Task: estimate the r²SCAN+D3(BJ) result for a two-dimensional crystal of α-ZrNBr (2 layers).
Answer: mean electron mass 0.34 m_e

Task: estimate the GLLB-SC result for Sn2BiSb3Te8 (#6).
Answer: mean electron mass 0.12 m_e

Task: estimate the GGA-PBE result for ZnSiN2 (#160).
Answer: mean electron mass 0.20 m_e

Q: What does GGA-PBEsol give for Ge2HfSi3N8 (#6)?
A: The mean electron mass is 0.43 m_e.

Q: What does GGA-PBE give for YScIn2N4 (#12)?
A: The mean electron mass is 0.19 m_e.

Task: estimate the GGA-PBEsol result for ScInN2 (#166).
Answer: mean electron mass 0.70 m_e

Q: What does revPBE give for SnGeSi14 (#38) (remark: doubtful)?
A: The mean electron mass is 0.31 m_e.

Q: What does GGA-PBEsol give for Si3GeO8 (#5)?
A: The mean electron mass is 0.62 m_e.